Simulation summary

r2SCAN predicts that interstitial O in amorphous InGaZnO4 (cooled at 270 K/ps) (at a site where it rests at charge 0 as a peroxide ion, with O bonded to Ga at 1.90 Å, Ga at 2.04 Å, and O bonded to In at 2.31 Å, Zn at 2.31 Å, In at 2.63 Å) (remark: a learned potential made the glass; not checked against measurements, and a related check on crystals missed; a single hole may be bound too weakly; one site in one model) has a (1−/0) charge transition level below the CBM of 0.61 eV, a (2−/1−) charge transition level below the CBM of 0.88 eV, an acceptor ionization energy (1−/0) of 0.72 eV and a (2−/1−) charge transition level above the VBM of 0.45 eV.